First-principles data

[HSE06] Y4Ag3AuTe2 (space group Imm2): DOS within ~0.4 eV of EF = 0.701 states/eV per atom, ΔE_mix vs. P-6m2 Y2Ag2Te and P-6m2 Y2Au2Te = -3.111 meV atom⁻¹
[rVV10] Cd3In3Bi3SeS2 (space group Cm): DOS within ~0.4 eV of EF = 0.115 states/eV per atom